Calculated properties

Q: What does rev-vdW-DF2 give for atomic N on the Mo/Si-terminated tetragonal MoSi2(110) surface (most favorable site, 1.9 N atoms nm⁻²)?
A: The lowest of the three N normal-mode frequencies in a rigid host is 197 cm⁻¹, the wavenumber ν̃ of the second highest of three localised nitrogen vibrations in a static lattice is 495 cm⁻¹ and the ν_max(N) (highest of 3 modes, fixed host) is 763 cm⁻¹.